Simulation summary

At the ωB97M-V/SMD//B3LYP-D4 level, the first intermediate in the aqueous cleavage of the Si-C bond of SiF3-CH3 (a cluster model of a low-k organosilicate) by HF2⁻ (3 further explicit waters, etchant at 1 mol/L, associative path; at this point: adduct) shows a Si-C WBO (bond to leaving group) of 0.79, an intrinsic atomic orbital (IAO) charge on the Si center of 1.95 e and an IAO charge on the leaving C of -0.94 e.
According to ωB97M-V/SMD//B3LYP-D4, the intermediate in the aqueous cleavage of the Si-C bond of Si(OH)3-CH3 (a cluster model of a low-k organosilicate) by F⁻ with NH4⁺ (3 further explicit waters, etchant at 1 mol/L, its parts already together, associative path; at this point: adduct) has a Si-C WBO (bond to leaving group) of 0.76, an intrinsic atomic orbital (IAO) charge on the Si center of 1.81 e, an IAO charge on the leaving C of -0.93 e and a Si–F Wiberg index for the newly created bond of 0.38.
At the ωB97M-V/SMD//B3LYP-D4 level, the second transition state in the aqueous cleavage of the Si-C bond of Si(OH)3-CH3 (a cluster model of a low-k organosilicate) by OH⁻ (3 further explicit waters, etchant at 1 mol/L, associative path; at this point: Si-C breaks and H transfer) shows a Si-C WBO (bond to leaving group) of 0.19, an intrinsic atomic orbital (IAO) charge on the Si center of 1.88 e and an IAO charge on the leaving C of -1.08 e.
At the ωB97M-V/SMD//B3LYP-D4 level, the first transition state in the aqueous cleavage of the Si-C bond of Si(OH)3-CH=CH2 (a cluster model of a low-k film, as made or after a plasma) by HF2⁻ (3 further explicit waters, etchant at 1 mol/L, associative path; at this point: Si-F forms) shows a Si-C WBO (bond to leaving group) of 0.75, an intrinsic atomic orbital (IAO) charge on the Si center of 1.81 e, an IAO charge on the leaving C of -0.59 e and a Wiberg bond index of the forming Si–F bond of 0.20.